Simulation summary

Pd8Si2Sb (C2/m); r²SCAN; intraband plasma frequency: 4.96 eV; root mean square (RMS) electron velocity on the Fermi surface: 6.00 ×10⁵ m/s; figure of merit ρ0λ: 13.0 ×10⁻¹⁶ Ω m²; ωp,min: 4.16 eV; ωp,max: 5.35 eV; ρλ product along the best axis: 11.4 ×10⁻¹⁶ Ω m²
CaPtAl₂ (R3m); r²SCAN; intraband plasma frequency: 5.33 eV; root mean square (RMS) electron velocity on the Fermi surface: 7.80 ×10⁵ m/s; figure of merit ρ0λ: 13.9 ×10⁻¹⁶ Ω m²; ωp,min: 4.64 eV; ωp,max: 5.65 eV; ρλ product along the best axis: 13.2 ×10⁻¹⁶ Ω m²
PdPt₂Sn₄ (C2/m); r²SCAN; intraband plasma frequency: 5.35 eV; root mean square (RMS) electron velocity on the Fermi surface: 7.83 ×10⁵ m/s; figure of merit ρ0λ: 14.2 ×10⁻¹⁶ Ω m²; ωp,min: 4.05 eV; ωp,max: 6.23 eV; ρλ product along the best axis: 11.1 ×10⁻¹⁶ Ω m²
Ta₃W₂Ru (P4/mmm); r²SCAN; intraband plasma frequency: 5.04 eV; root mean square (RMS) electron velocity on the Fermi surface: 5.90 ×10⁵ m/s; figure of merit ρ0λ: 12.6 ×10⁻¹⁶ Ω m²; ωp,min: 4.49 eV; ωp,max: 5.30 eV; ρλ product along the best axis: 11.6 ×10⁻¹⁶ Ω m²
BaPdAl (P213); r²SCAN; intraband plasma frequency: 3.01 eV; root mean square (RMS) electron velocity on the Fermi surface: 3.91 ×10⁵ m/s; figure of merit ρ0λ: 23.2 ×10⁻¹⁶ Ω m²
Sc₅MgPd₆ (Immm); r²SCAN; intraband plasma frequency: 4.96 eV; root mean square (RMS) electron velocity on the Fermi surface: 5.37 ×10⁵ m/s; figure of merit ρ0λ: 11.5 ×10⁻¹⁶ Ω m²; ωp,min: 4.60 eV; ωp,max: 5.60 eV; ρλ product along the best axis: 9.45 ×10⁻¹⁶ Ω m²
ordered Mg₇In₀.₅Al₀.₅ (P4/mmm); r²SCAN; intraband plasma frequency: 7.22 eV; root mean square (RMS) electron velocity on the Fermi surface: 10.7 ×10⁵ m/s; figure of merit ρ0λ: 10.5 ×10⁻¹⁶ Ω m²; ωp,min: 7.17 eV; ωp,max: 7.31 eV; ρλ product along the best axis: 10.4 ×10⁻¹⁶ Ω m²
CaNi₂O₄ (Pnma); r²SCAN+U; intraband plasma frequency: 1.53 eV; root mean square (RMS) electron velocity on the Fermi surface: 1.80 ×10⁵ m/s; figure of merit ρ0λ: 40.7 ×10⁻¹⁶ Ω m²; ωp,min: 0.94 eV; ωp,max: 2.29 eV; ρλ product along the best axis: 18.0 ×10⁻¹⁶ Ω m²
La₂Pt₂In (P4/mbm); r²SCAN; intraband plasma frequency: 3.79 eV; root mean square (RMS) electron velocity on the Fermi surface: 4.55 ×10⁵ m/s; figure of merit ρ0λ: 16.9 ×10⁻¹⁶ Ω m²; ωp,min: 3.63 eV; ωp,max: 4.09 eV; ρλ product along the best axis: 16.0 ×10⁻¹⁶ Ω m²
ZrPdAuGa (F-43m); r²SCAN; intraband plasma frequency: 5.10 eV; root mean square (RMS) electron velocity on the Fermi surface: 6.69 ×10⁵ m/s; figure of merit ρ0λ: 13.0 ×10⁻¹⁶ Ω m²
YAg3Ti4O12 (Im-3); r²SCAN; intraband plasma frequency: 1.53 eV; root mean square (RMS) electron velocity on the Fermi surface: 2.03 ×10⁵ m/s; figure of merit ρ0λ: 43.0 ×10⁻¹⁶ Ω m²; current spin polarisation P: -100 %
Ta₄NbRu₃ (P4/mmm); r²SCAN; intraband plasma frequency: 4.03 eV; root mean square (RMS) electron velocity on the Fermi surface: 4.34 ×10⁵ m/s; figure of merit ρ0λ: 14.5 ×10⁻¹⁶ Ω m²; ωp,min: 3.99 eV; ωp,max: 4.05 eV; ρλ product along the best axis: 14.5 ×10⁻¹⁶ Ω m²